DFT-r2SCAN run on zinc-blende ZnS (F-43m), In on Zn's site finished: Bader charge of the In atom in charge state +1 = 1.37 e